{"compound": "copper thiochromite", "space_group": "Pbam", "method": "DFT-PBE", "ρ_calc [g/cm³]": 4.26, "formation energy with respect to competing phases [meV/atom]": 337, "atomization energy per atom [eV per atom]": 3.74, "density of states at the Fermi energy [per eV per atom]": 0.49}
{"compound": "MnB2O4", "space_group": "C222", "method": "r²SCAN+U", "ρ_calc [g/cm³]": 4.08, "formation energy with respect to competing phases [meV/atom]": 228}
{"compound": "potassium tetrafluoroferrate(III)", "space_group": "Cmc2_1", "method": "DFT (r2SCAN)", "ρ_calc [g/cm³]": 3.20, "formation energy with respect to competing phases [meV/atom]": 14, "atomization energy per atom [eV per atom]": 4.32}
{"compound": "CdAs2", "space_group": "Pna21", "method": "r²SCAN+rVV10", "ρ_calc [g/cm³]": 5.37, "formation energy with respect to competing phases [meV/atom]": 24, "atomization energy per atom [eV per atom]": 2.59, "expt.": "CdAs2 (I4122): density = 5.8 g/cm³ (directly measured)"}
{"compound": "CaMoO3", "space_group": "Pnma", "method": "r²SCAN+U", "ρ_calc [g/cm³]": 5.09, "formation energy with respect to competing phases [meV/atom]": -20, "expt.": "density = 5.171 g/cm³ (perovskite type, X-ray cell volume)"}
{"compound": "silylsodium", "space_group": "Pnma", "method": "DFT-PBE", "ρ_calc [g/cm³]": 1.42, "formation energy with respect to competing phases [meV/atom]": 30, "atomization energy per atom [eV per atom]": 2.54}
{"compound": "trigonal potassium lithium sulphate", "method": "DFT (r2SCAN)", "ρ_calc [g/cm³]": 2.40, "formation energy with respect to competing phases [meV/atom]": -8, "atomization energy per atom [eV per atom]": 4.42, "expt.": "KLiSO4 (P63): density = 2.393 g/cm³ (293 K)"}
{"compound": "GdCo3B2", "space_group": "P6/mmm", "method": "DFT (r2SCAN)", "ρ_calc [g/cm³]": 9.09, "formation energy with respect to competing phases [meV/atom]": 39, "atomization energy per atom [eV per atom]": 5.46, "density of states at the Fermi energy [per eV per atom]": 0.27}
{"compound": "SrLu2MgO5", "space_group": "Cmcm", "method": "DFT (r2SCAN)", "ρ_calc [g/cm³]": 7.61, "atomization energy per atom [eV per atom]": 6.35}
{"compound": "Li3AsF6", "space_group": "C2/m", "method": "DFT (r2SCAN)", "ρ_calc [g/cm³]": 3.03, "formation energy with respect to competing phases [meV/atom]": 42}
{"compound": "Ba2MnO3(OH)", "space_group": "P2_1", "method": "r²SCAN+rVV10", "ρ_calc [g/cm³]": 5.87, "atomization energy per atom [eV per atom]": 5.17, "density of states at the Fermi energy [per eV per atom]": 0.13}
{"compound": "MnFeGaO4", "space_group": "Imma", "method": "DFT (r2SCAN)", "ρ_calc [g/cm³]": 5.45, "formation energy with respect to competing phases [meV/atom]": 17, "atomization energy per atom [eV per atom]": 5.07}